First-principles data

crystal, symmetry, theory, magnetization M [μ_B/atom]
MoKO3F, "Pnma, #62", DFT-PBEsol, 0.0
BPS4, "I222, #23", rev-vdW-DF2, 0.0